First-principles data

1. Cs6Au2HCl3 (C2/m): r²SCAN+rVV10 hole mass (at 19° from a) 25 m_e, hole mass (along b) 47 m_e
2. Mg3Cr4(PO4)6 (P-1): r²SCAN+U hole mass (along a) 2.5 m_e
3. AgIn2SbTe2 (I-4m2): r²SCAN+rVV10 hole mass (in the ab plane) 0.37 m_e, hole mass (along c) 0.48 m_e
4. BaAg2GeSe2S2 (C2): r²SCAN+rVV10 hole mass (along b) 0.41 m_e, hole mass (at 8° from c) 0.42 m_e, hole mass (at 8° from the normal to the bc plane) 0.85 m_e
5. RbCa2ReN4 (Pmn21): r2SCAN hole mass (along c) 4.5 m_e, hole mass (along a) 4.5 m_e, hole mass (along b) 24 m_e
6. C18H20Au2N8 (P-1): r²SCAN+rVV10 hole mass (at 2° from a) 4.1 m_e, hole mass (at 3° from the normal to the ac plane) 25 m_e
7. Cs2H4TeO6 (C2/c): r²SCAN+rVV10 hole mass (at 5° from [10−1]) 37 m_e, hole mass (along b) 37 m_e
8. YSnF7 (P21/c): r2SCAN hole mass (along b) 15 m_e
9. BeCdGe2As4 (I-4): r2SCAN hole mass (in the ab plane) 0.31 m_e, hole mass (along c) 0.37 m_e
10. Ge3MoF9 (Cc): r²SCAN+U hole mass (at 5° from the normal to the ab plane) 4.1 m_e, hole mass (along b) 20 m_e, hole mass (at 5° from a) 26 m_e
11. BaInAlTe4 (P4/nbm): r²SCAN+rVV10 hole mass (in the ab plane) 0.83 m_e, hole mass (along c) 1.1 m_e
12. TlI-type tin monosulfide: r²SCAN+rVV10 hole mass (along c) 0.061 m_e, hole mass (along a) 0.17 m_e, hole mass (along b) 0.62 m_e; vs measured: SnS (orthorhombic, Pnma): hole mass 0.95 m_e (density-of-states), hole mass 0.2 m_e (single crystal, in the basal plane, infrared free-carrier reflection)
13. RbCaZnF6 (Imma): r2SCAN hole mass (along b) 1.3 m_e, hole mass (along c) 6.8 m_e, hole mass (along a) 7.6 m_e
14. PdInF6 (P-1): r2SCAN hole mass (at 19° from the normal to the bc plane) 7.0 m_e, hole mass (at 16° from c) 17 m_e, hole mass (at 12° from b) 35 m_e
15. C13H11NO3S (P-1): r²SCAN+rVV10 hole mass (at 11° from b) 3.2 m_e, hole mass (at 4° from a) 8.3 m_e, hole mass (at 3° from the normal to the ab plane) 37 m_e
16. C21H15FO2 (P21): r²SCAN+rVV10 hole mass (at 3° from [101]) 9.8 m_e, hole mass (along b) 10 m_e, hole mass (at 13° from [10−1]) 30 m_e
17. MgTi2O4 (Imma): r²SCAN+U hole mass (along c) 3.4 m_e, hole mass (along a) 5.0 m_e, hole mass (along b) 6.1 m_e
18. ZnScInTe3 (Pnma): r²SCAN+rVV10 hole mass (along c) 0.34 m_e, hole mass (along b) 0.48 m_e, hole mass (along a) 1.0 m_e
19. C11H10N2O6 (P-1): r²SCAN+rVV10 hole mass (at 10° from a) 29 m_e
20. C10H11Br3N4NiO (P-1): r²SCAN+rVV10 hole mass (at 13° from the normal to the ac plane) 5.8 m_e, hole mass (at 13° from a) 8.0 m_e
21. La2WO6 (Pbca): r2SCAN hole mass (along a) 2.8 m_e, hole mass (along b) 5.0 m_e, hole mass (along c) 23 m_e
22. Cm2CF2 (P-3m1): r2SCAN hole mass (in the ab plane) 1.4 m_e
23. Tl3NdAc2Te6 (C2/m): r²SCAN+rVV10 hole mass (at 5° from the normal to the ab plane) 0.25 m_e, hole mass (across that direction) 0.29 m_e
24. MnVI4 (P2/m): r²SCAN+U+rVV10 hole mass (along b) 1.6 m_e, hole mass (at 2° from [10−1]) 13 m_e, hole mass (along [101]) 25 m_e